DFT results

NaCuScCl6 (C2, #5) | r²SCAN shifted to the HSE06 gap | photon energy at which the direct absorption coefficient reaches 1 μm⁻¹ 2.99 eV | calculated absorption threshold measured from the band-gap energy 0.03 eV | photon energy at which the direct absorption coefficient reaches 10 μm⁻¹ 3.94 eV | direct optical absorption coefficient α at λ = 589 nm 0.00 per μm | ideal PCE at 0.5 μm absorber thickness (direct transitions only) 2.7 %
Ag3TeF7 (Cmc21, #36) | r²SCAN shifted to the HSE06 gap | photon energy at which the direct absorption coefficient reaches 1 μm⁻¹ 4.05 eV | calculated absorption threshold measured from the band-gap energy 0.15 eV | photon energy at which the direct absorption coefficient reaches 10 μm⁻¹ 5.59 eV | direct optical absorption coefficient α at λ = 589 nm 0.00 per μm | ideal PCE at 0.5 μm absorber thickness (direct transitions only) 0.0 %
Bi3TeCl7 (P3m1, #156) | r²SCAN+rVV10 shifted to the HSE06 gap | photon energy at which the direct absorption coefficient reaches 1 μm⁻¹ 3.44 eV | calculated absorption threshold measured from the band-gap energy 0.38 eV | photon energy at which the direct absorption coefficient reaches 10 μm⁻¹ 3.55 eV | direct optical absorption coefficient α at λ = 589 nm 0.00 per μm | ideal PCE at 0.5 μm absorber thickness (direct transitions only) 1.3 %
Ba(IO3)2 (C2/c, #15) | r²SCAN shifted to the HSE06 gap | photon energy at which the direct absorption coefficient reaches 1 μm⁻¹ 5.12 eV | calculated absorption threshold measured from the band-gap energy 0.09 eV | photon energy at which the direct absorption coefficient reaches 10 μm⁻¹ 5.18 eV | direct optical absorption coefficient α at λ = 589 nm 0.00 per μm | ideal PCE at 0.5 μm absorber thickness (direct transitions only) 0.0 %
Eu(BH4)2 (Pbcn) | r²SCAN shifted to the HSE06 gap | photon energy at which the direct absorption coefficient reaches 1 μm⁻¹ 3.74 eV | calculated absorption threshold measured from the band-gap energy 0.13 eV | photon energy at which the direct absorption coefficient reaches 10 μm⁻¹ 3.88 eV | direct optical absorption coefficient α at λ = 589 nm 0.00 per μm | ideal PCE at 0.5 μm absorber thickness (direct transitions only) 0.4 %
C24H19NO5S (P1) | r²SCAN+rVV10 shifted to the HSE06 gap | photon energy at which the direct absorption coefficient reaches 1 μm⁻¹ 3.78 eV | calculated absorption threshold measured from the band-gap energy 0.11 eV | photon energy at which the direct absorption coefficient reaches 10 μm⁻¹ 4.16 eV | direct optical absorption coefficient α at λ = 589 nm 0.00 per μm | ideal PCE at 0.5 μm absorber thickness (direct transitions only) 0.3 %
Rb4IBr3 (I4/mmm, #139) | r²SCAN+rVV10 shifted to the HSE06 gap | photon energy at which the direct absorption coefficient reaches 1 μm⁻¹ 5.24 eV | calculated absorption threshold measured from the band-gap energy 0.03 eV | photon energy at which the direct absorption coefficient reaches 10 μm⁻¹ 6.13 eV | direct optical absorption coefficient α at λ = 589 nm 0.00 per μm | ideal PCE at 0.5 μm absorber thickness (direct transitions only) 0.0 %
C9H14N2O2 (P21, #4) | r²SCAN+rVV10 shifted to the HSE06 gap | photon energy at which the direct absorption coefficient reaches 1 μm⁻¹ 5.99 eV | calculated absorption threshold measured from the band-gap energy 0.06 eV | photon energy at which the direct absorption coefficient reaches 10 μm⁻¹ 6.12 eV | direct optical absorption coefficient α at λ = 589 nm 0.00 per μm | ideal PCE at 0.5 μm absorber thickness (direct transitions only) 0.0 %
K2Bi(IO3)5 (Aem2, #39) | r²SCAN shifted to the HSE06 gap | photon energy at which the direct absorption coefficient reaches 1 μm⁻¹ 4.40 eV | calculated absorption threshold measured from the band-gap energy 0.10 eV | photon energy at which the direct absorption coefficient reaches 10 μm⁻¹ 4.70 eV | direct optical absorption coefficient α at λ = 589 nm 0.00 per μm | ideal PCE at 0.5 μm absorber thickness (direct transitions only) 0.0 %
AlAsO4 (Cmcm, #63) | r²SCAN shifted to the HSE06 gap | photon energy at which the direct absorption coefficient reaches 1 μm⁻¹ 5.28 eV | calculated absorption threshold measured from the band-gap energy 0.19 eV | photon energy at which the direct absorption coefficient reaches 10 μm⁻¹ 6.56 eV | direct optical absorption coefficient α at λ = 589 nm 0.00 per μm | ideal PCE at 0.5 μm absorber thickness (direct transitions only) 0.0 %
CH6ClN2NaO2 (Pmn21, #31) | r²SCAN+rVV10 shifted to the HSE06 gap | photon energy at which the direct absorption coefficient reaches 1 μm⁻¹ 7.13 eV | calculated absorption threshold measured from the band-gap energy 0.56 eV | photon energy at which the direct absorption coefficient reaches 10 μm⁻¹ 7.46 eV | direct optical absorption coefficient α at λ = 589 nm 0.00 per μm | ideal PCE at 0.5 μm absorber thickness (direct transitions only) 0.0 %
C15H13ClNO2PSe (P-1, #2) | r²SCAN+rVV10 shifted to the HSE06 gap | photon energy at which the direct absorption coefficient reaches 1 μm⁻¹ 3.83 eV | calculated absorption threshold measured from the band-gap energy 0.00 eV | photon energy at which the direct absorption coefficient reaches 10 μm⁻¹ 4.16 eV | direct optical absorption coefficient α at λ = 589 nm 0.00 per μm | ideal PCE at 0.5 μm absorber thickness (direct transitions only) 0.2 %
LiSi2BO6 (Ibam, #72) | r²SCAN shifted to the HSE06 gap | photon energy at which the direct absorption coefficient reaches 1 μm⁻¹ 8.82 eV | calculated absorption threshold measured from the band-gap energy 1.60 eV | photon energy at which the direct absorption coefficient reaches 10 μm⁻¹ 9.39 eV | direct optical absorption coefficient α at λ = 589 nm 0.00 per μm | ideal PCE at 0.5 μm absorber thickness (direct transitions only) 0.0 %
MgIn2F4 (I4/mmm) | r²SCAN shifted to the HSE06 gap | photon energy at which the direct absorption coefficient reaches 1 μm⁻¹ 3.43 eV | calculated absorption threshold measured from the band-gap energy 0.05 eV | photon energy at which the direct absorption coefficient reaches 10 μm⁻¹ 3.53 eV | direct optical absorption coefficient α at λ = 589 nm 0.00 per μm | ideal PCE at 0.5 μm absorber thickness (direct transitions only) 1.5 %
HgCr2(P2O7)2 (P-1) | r²SCAN+U shifted to the HSE06 gap | photon energy at which the direct absorption coefficient reaches 1 μm⁻¹ 3.88 eV | calculated absorption threshold measured from the band-gap energy 0.60 eV | photon energy at which the direct absorption coefficient reaches 10 μm⁻¹ 5.80 eV | direct optical absorption coefficient α at λ = 589 nm 0.00 per μm | ideal PCE at 0.5 μm absorber thickness (direct transitions only) 0.4 %
AuSc3O6 (P-1) | r²SCAN shifted to the HSE06 gap | photon energy at which the direct absorption coefficient reaches 1 μm⁻¹ 3.66 eV | calculated absorption threshold measured from the band-gap energy 0.17 eV | photon energy at which the direct absorption coefficient reaches 10 μm⁻¹ 4.25 eV | direct optical absorption coefficient α at λ = 589 nm 0.00 per μm | ideal PCE at 0.5 μm absorber thickness (direct transitions only) 0.6 %